Calculated properties

[r²SCAN+rVV10 with HSE06 band edges] Ti2AlN(0001) [P6_3/mmc]/AlGa3N4(010) [Cm] [wurtzite (11-20)] (remark: this method failed a lab check: a barrier's change between two metals on one substrate): Schottky barrier to the conduction band = 1.00 eV, Schottky barrier to the valence band = 2.73 eV